Ga₇Gd₂₄InO₄₈ (Cm) by r2SCAN meta-GGA → crystallographic density Dx 7.66 g/cm³, energy above the convex hull of competing phases 8 meV/atom, E_coh 6.52 eV per atom
Pb7CdSn24Te32 (R3m) by HSEsol → volume per atom 31.5 Å³/atom
Ag₃Al₂InTe₆ (I-4) by HSE06+D3 → enthalpy of formation -0.36 eV per atom
Ag₂MgS₄Sn (I-42m) by HSE06 hybrid DFT → calculated energy gap 1.65 eV